Task: estimate the r2SCAN+rVV10 result for Sr3Au4Al2 (space group C2/m).
Answer: calculated bandgap 0.00 eV

Task: estimate the DFT-HSE06 result for In$_5$Ti$_4$Sc (110) (space group P4/mmm, no. 123) (film 8.5 angstroms in thickness) (remark: doubtful).
Answer: near-E$_F$ spin polarization 0.03 % and maximum spin magnetic moment on a single atom 1.199 μB

Task: estimate the DFT-HSE06 result for SnV$_2$O$_6$ (11$\bar{2}$0) (space group P$\bar{3}$1m, no. 162) (film 4.9 angstroms in thickness) (remark: doubtful: this k-mesh is coarse for a metal).
Answer: ionization energy 7.26 eV

Q: What does DD-RSH-CAM give for ScTaO4 (space group Pnc2)?
A: The calculated bandgap is 6.09 eV.

Task: estimate the DFT-HSE06 result for AlAg$_3$ (space group C2/c, no. 15) (remark: doubtful: it includes the strain energy of another functional's geometry).
Answer: E$_f$ -0.05 eV atom⁻¹

Q: What does vdW-DF2 give for Sc$_5$SiSe$_5$ (space group C2/m, no. 12) (remark: doubtful: it includes the strain energy of another functional's geometry)?
A: The E$_f$ is -1.59 eV atom⁻¹.

Q: What does DFT-HSE06 give for double perovskite OsYBa$_2$O$_6$ (110) (film 11.8 angstroms in thickness) (remark: not the ground state)?
A: The maximum spin magnetic moment on a single atom is 1.667 μB.

Q: What does PET-OMat-S (machine-learned potential) give for PtHf$_2$Si$_2$ (100) (space group P4/mbm, no. 127) (film 9.5 angstroms in thickness)?
A: The surface formation energy is 1.83 J/m².

Q: What does HSE06+D3(BJ) give for Ti$_2$SiAsTe$_2$ (space group P$\bar{4}$m2, no. 115) (remark: doubtful: it includes the strain energy of another functional's geometry)?
A: The E$_f$ is -0.77 eV atom⁻¹.

Q: What does DFT-r2SCAN give for In incorporated on the Al sublattice (site 2 of 3) in Al$_5$Mo (space group P6$_3$22, no. 182) (1 out of 30)?
A: The density of states within about 0.4 eV of the Fermi energy is 0.184 states/eV per atom.

Q: What does r2SCAN+rVV10 give for Co$_2$Mg$_2$Ge (space group P4/mbm, no. 127) (remark: doubtful: it includes the strain energy of another functional's geometry)?
A: The E$_f$ is -0.03 eV atom⁻¹.

Task: estimate the WC result for RhMg$_2$ (110) (space group I4/mmm, no. 139) (film 4.5 angstroms in thickness) (remark: doubtful: it includes the strain energy of another functional's geometry).
Answer: surface formation energy 1.38 J/m²